{"formula": "HfAs", "sg": "Cmcm, orthorhombic", "xc": "HSE12s", "near-Fermi-level density of states (DOS, window half-width ≈ 0.4 eV) [states/eV per atom]": 0.340}
{"formula": "Cs2TaOCl5", "sg": "I4mm", "case": "neutral Cu interstitial, 36-atom cell, from the pure elements", "xc": "r2SCAN", "formation energy [eV]": 1.88}
{"formula": "AgAlS2", "sg": "Pna21", "case": "(010) surface, 3.9 Å film", "xc": "PBEsol", "electron affinity χ [eV]": 3.40}
{"formula": "monoclinic ZnWO4", "case": "iron replacing zinc, 1/4 substitution", "xc": "HSE06", "lattice parameter along the a axis [angstrom]": 4.704, "lattice parameter b [angstrom]": 5.744, "lattice constant c [angstrom]": 4.921, "average distance from the dopant site to its 6 nearest neighbors [angstrom]": 2.126, "ΔV/V (per-atom volumes) [%]": 0.319}